DFT results

harmonic transition-state theory on rev-vdW-DF2 run on reaction Mo(PhEt)2* → Mo(PhEt)* + PhEt* on Mo(321) precovered with 7.8 H per nm², 1.67 nm² cell, PhEt: ethylbenzene (remark: this method missed its lab check on clean surfaces' barriers; any barrier to entering the layer is left out; DFT didn't follow the whole path; may be too fast, as any rise to the separated fragments isn't counted) finished: log10 of the reactive sticking coefficient at 300 °C, neglecting site blocking by the layer = 0.0
harmonic transition-state theory on RPBE//rev-vdW-DF2 run on decomposition of WO2Cl2* to WO2Cl* + Cl* over silicon-terminated tetragonal WSi2(112) with preadsorbed tungsten (18.5 atoms/nm²), 1.24 nm² cell (remark: the surface itself rearranges; the layer is metastable; may be too fast, as any rise to the separated fragments isn't counted) finished: log10 of the reactive sticking coefficient at 300 °C = 0.0
harmonic transition-state theory on rev-vdW-DF2 run on the reaction Rh(acac)3* → Rh(acac)2* + acac* on Rh(111) precovered with 3.8 CO per nm², 1.57 nm² cell, acac: acetylacetonate (remark: this method missed its lab check on clean surfaces' barriers; any barrier to entering the layer is left out; DFT didn't follow the whole path; may be too fast, as any rise to the separated fragments isn't counted) finished: log10 of the reactive sticking coefficient at 300 °C, neglecting site blocking by the layer = 0.0
harmonic transition-state theory on optB88-vdW//rev-vdW-DF2 run on reaction Ti(CH3)2Cp2* → Ti(CH3)Cp2* + CH3* on Si-terminated C54-TiSi2(111) precovered with 8.8 Cl per nm², 1.82 nm² cell (remark: the same calculation in rev-vdW-DF2 missed its lab check on clean surfaces' barriers; the barrier may be far too high, as the path may not begin at the reactant's lowest pose; the surface itself rearranges; counts from the reactant's rearranged layer; the top may be too high, as its layer is in a higher form than the reactant's; may include a further rebuilding of the surface; any barrier to entering the layer is left out; no saddle, and the path may rise further; may be too fast, as any rise to the separated fragments isn't counted) finished: log10 of the reactive sticking coefficient at 300 °C, neglecting site blocking by the layer = -5.0
harmonic transition-state theory on optB88-vdW//rev-vdW-DF2 run on H2O(ads) → OH(ads) + H(ads) on Ru(0001) at a CH3 precoverage of 6.9 nm⁻², 1.02 nm² cell (remark: the same calculation in rev-vdW-DF2 missed its lab check on clean surfaces' barriers; any barrier to entering the layer is left out) finished: log10 of the reactive sticking coefficient at 300 °C, neglecting site blocking by the layer = -3.1
harmonic transition-state theory on rev-vdW-DF2 run on reaction Co(acac)3* → Co(CH3C(O)CHC(CH2)O)(acac)2* + H* on Co/Si-terminated CoSi(100) precovered with 1.9 N(CH3)2 per nm², 1.56 nm² cell, acac: acetylacetonate (remark: this method missed its lab check on clean surfaces' barriers; any barrier to entering the layer is left out; may be too fast, as any rise to the separated fragments isn't counted) finished: log10 of the reactive sticking coefficient at 300 °C, neglecting site blocking by the layer = -2.6
harmonic transition-state theory on rev-vdW-DF2 run on reaction Si2Cl6* → 2 SiCl3* on Si-terminated NbSi2(10-12) precovered with 6.5 CH3 per nm², 1.53 nm² cell (remark: this method missed its lab check on clean surfaces' barriers; the surface itself rearranges; the layer rearranges into a higher form than its reference, and a lower one may exist; may include a further rebuilding of the surface; any barrier to entering the layer is left out; may be too fast, as any rise to the separated fragments isn't counted; further bonds break past the saddle) finished: log10 of the reactive sticking coefficient at 300 °C, neglecting site blocking by the layer = -16.1
harmonic transition-state theory on optB88-vdW//rev-vdW-DF2 run on decomposition of NH3* to NH2* + H* over Ir(111) in the presence of coadsorbed cyclopentadienyl (Cp) at 1.2 nm⁻², 1.61 nm² cell (remark: the same calculation in rev-vdW-DF2 missed its lab check on clean surfaces' barriers; any barrier to entering the layer is left out) finished: log10 of the reactive sticking coefficient at 300 °C, neglecting site blocking by the layer = -4.1
harmonic transition-state theory on RPBE//rev-vdW-DF2 run on the reaction SiH4* → SiH3* + H* on Si-terminated IrSi(011) (axes b < a < c) precovered with 8.9 Cl per nm², 1.57 nm² cell (remark: any barrier to entering the layer is left out) finished: log10 of the reactive sticking coefficient at 300 °C, neglecting site blocking by the layer = -14.8
harmonic transition-state theory on r2SCAN+rVV10//rev-vdW-DF2 run on elementary step SiHCl3* → SiHCl2* + Cl* on tetragonal MoSi2(112) (Si termination) with CO pre-adsorbed at 8.1 per nm², 1.24 nm² cell (remark: the same calculation in rev-vdW-DF2 missed its lab check on clean surfaces' barriers; the layer has a lower arrangement that the search missed; the barrier may be too high, as the path starts above the reactants' lowest state; the surface itself rearranges; counts from the reactant's rearranged layer; the top may be too high, as its layer is in a higher form than the reactant's; may include a further rebuilding of the surface; a lower path, on which other bonds change too, may exist; may be too fast, as any rise to the separated fragments isn't counted) finished: log10 of the reactive sticking coefficient at 300 °C, neglecting site blocking by the layer = -18.3
harmonic transition-state theory on r2SCAN+rVV10//rev-vdW-DF2 run on reaction NiCp2* → Ni(cyclo[CCHCHCHCH])(Cp)* + H* on Ni/Si-terminated NiSi(111) precovered with 2.6 N(CH3)2 per nm², 1.54 nm² cell (remark: the same calculation in rev-vdW-DF2 missed its lab check on clean surfaces' barriers; any barrier to entering the layer is left out; may be too fast, as any rise to the separated fragments isn't counted) finished: log10 of the reactive sticking coefficient at 300 °C, neglecting site blocking by the layer = -0.9
harmonic transition-state theory on RPBE//rev-vdW-DF2 run on reaction Co(tmeda)Cl2* → Co(CH3N(CH3)CH2CHN(CH3)CH3)Cl2* + H* on Si-terminated CoSi2(111) precovered with 5.4 CH3 per nm², 1.49 nm² cell, tmeda: tetramethylethylenediamine (remark: the surface itself rearranges; any barrier to entering the layer is left out; only an estimate, as no saddle converged; may be too fast, as any rise to the separated fragments isn't counted) finished: log10 of the reactive sticking coefficient at 300 °C, neglecting site blocking by the layer = -21.0
harmonic transition-state theory on optB88-vdW//rev-vdW-DF2 run on reaction AlH3(N(CH3)3)* → AlH2(N(CH3)3)* + H* on Al/Ir-terminated IrAl(110) precovered with 9.8 F per nm², 1.02 nm² cell (remark: the same calculation in rev-vdW-DF2 missed its lab check on clean surfaces' barriers; the layer has a lower arrangement that the search missed; the surface itself rearranges; counts from the reactant's rearranged layer; the top may be too high, as its layer is in a higher form than the reactant's; the search may have missed a lower arrangement of the layer; may include a further rebuilding of the surface; may be too fast, as any rise to the separated fragments isn't counted) finished: log10 of the reactive sticking coefficient at 300 °C, neglecting site blocking by the layer = 0.0
harmonic transition-state theory on RPBE//rev-vdW-DF2 run on SiH3N(CH3)2* → SiH2N(CH3)2* + H* over Si-terminated Mo3Si(110) in the presence of 3.7 N(CH3)2 per nm², 1.35 nm² cell (remark: the layer rearranges into a higher form than its reference, and a lower one may exist; the search may have missed a lower arrangement of the layer; any barrier to entering the layer is left out; may be too fast, as any rise to the separated fragments isn't counted) finished: log10 of the reactive sticking coefficient at 300 °C, neglecting site blocking by the layer = -5.1
harmonic transition-state theory on rev-vdW-DF2 run on the reaction AlI3* → AlI2* + I* on Al/Ni-terminated NiAl(110) precovered with 3.2 CH2CHCH2 per nm², 0.94 nm² cell (remark: this method missed its lab check on clean surfaces' barriers; the surface itself rearranges; may be too fast, as any rise to the separated fragments isn't counted) finished: log10 of the reactive sticking coefficient at 300 °C, neglecting site blocking by the layer = 0.0
harmonic transition-state theory on RPBE//rev-vdW-DF2 run on surface reaction Si3H8* → SiH3SiHSiH3* + H* over PtSi(011), Si-terminated, axes b < a < c, with a preadsorbed F density of 5.1 per nm², 1.58 nm² cell (remark: any barrier to entering the layer is left out) finished: log10 of the reactive sticking coefficient at 300 °C, neglecting site blocking by the layer = -15.6
harmonic transition-state theory on RPBE//rev-vdW-DF2 run on reaction H2* → 2 H* on Al-terminated γ-TiAl(110) precovered with 10.2 CH3 per nm², 1.37 nm² cell (remark: the layer has a lower arrangement that the search missed; the surface itself rearranges; counts from the reactant's rearranged layer; may include a further rebuilding of the surface) finished: log10 of the reactive sticking coefficient at 300 °C, neglecting site blocking by the layer = -15.1
harmonic transition-state theory on optB88-vdW//rev-vdW-DF2 run on the reaction SiH2I2* → SiHI2* + H* on Si-terminated MnP-type RhSi(011) (axes b < a < c) precovered with 10.1 F per nm², 1.58 nm² cell (remark: the same calculation in rev-vdW-DF2 missed its lab check on clean surfaces' barriers; the layer has a lower arrangement that the search missed; the barrier may be too high, as the path starts above the reactants' lowest state; the surface itself rearranges; counts from the reactant's rearranged layer; the top may be too high, as its layer is in a higher form than the reactant's; may include a further rebuilding of the surface) finished: log10 of the reactive sticking coefficient at 300 °C, neglecting site blocking by the layer = -10.6
harmonic transition-state theory on RPBE//rev-vdW-DF2 run on Ni(CH2CHCH2)2* → Ni(CH2CHCH2)(CH2CCH2)* + H* over Si-terminated NiSi2(111) in the presence of 5.2 CH2CHCH2 per nm², 1.15 nm² cell (remark: the layer has a lower arrangement that the search missed; the surface itself rearranges; the search may have missed a lower arrangement of the layer; may be too fast, as any rise to the separated fragments isn't counted) finished: log10 of the reactive sticking coefficient at 300 °C, neglecting site blocking by the layer = -40.2
harmonic transition-state theory on RPBE//rev-vdW-DF2 run on the reaction SiCl4* → SiCl3* + Cl* on Ni-terminated δ-Ni2Si(100) (axes b < a < c) precovered with 5.7 CO per nm², 1.05 nm² cell (remark: the layer rearranges into a higher form than its reference, and a lower one may exist; any barrier to entering the layer is left out; may be too fast, as any rise to the separated fragments isn't counted) finished: log10 of the reactive sticking coefficient at 300 °C, neglecting site blocking by the layer = -18.4
harmonic transition-state theory on RPBE//rev-vdW-DF2 run on the reaction Si2H6* → 2 SiH3* on Si-terminated TaSi2(10-12) precovered with 15.7 F per nm², 1.53 nm² cell (remark: the layer has a lower arrangement that the search missed; the barrier may be too high, as the path starts above the reactants' lowest state; the surface itself rearranges; counts from the reactant's rearranged layer; the top may be too high, as its layer is in a higher form than the reactant's; the search may have missed a lower arrangement of the layer; may include a further rebuilding of the surface; a lower path, on which other bonds change too, may exist) finished: log10 of the reactive sticking coefficient at 300 °C, neglecting site blocking by the layer = -26.8
harmonic transition-state theory on RPBE//rev-vdW-DF2 run on loss of CO from adsorbed Ru(CO)5, giving Ru(CO)4* and CO*, on Al-terminated RuAl(100) already carrying 3.1 CH3CH(CH2)CH3 per nm², 1.61 nm² cell (remark: may be too fast, as any rise to the separated fragments isn't counted) finished: log10 of the reactive sticking coefficient at 300 °C, neglecting site blocking by the layer = -22.4
harmonic transition-state theory on rev-vdW-DF2 run on the reaction AlCl3* → AlCl2* + Cl* on Al-terminated Al3Ti(110) precovered with 17.1 Al per nm², 1.4 nm² cell (remark: this method missed its lab check on clean surfaces' barriers; may be too fast, as any rise to the separated fragments isn't counted) finished: log10 of the reactive sticking coefficient at 300 °C = 0.0